DFT results

SrLaGaO4 (I4mm) (ε = +2% along [110], all other strain components zero) was studied in PET-OMAD-S+D3(BJ) (machine-learned potential), where its strain-induced change in total energy equals 3.478 meV atom⁻¹ and its uniaxial stress (+ tensile, − compressive) equals 3.912 GPa.